{"compound": "Rh adatom (single) on Rh(111), top layer Rh_3Ir in composition", "method": "RPBE", "remark": "not checked against measurements; the added element's arrangement is assumed", "hopping diffusion barrier in the easiest direction [eV]": 0.419}